r2SCAN gives Ru at the Σ5 (001) twist grain boundary in fcc Ir (one solute atom per 0.74 nm²) (remark: not checked against measurements) a surface segregation energy from a substitutional site in bulk Ir, solute at its most stable site on either fracture surface (negative if bound) of -0.07 eV.